compound	symmetry	theory	formation energy per atom [eV/atom]
Co₄LuB₄	P4₂/nmc	r²SCAN	-0.44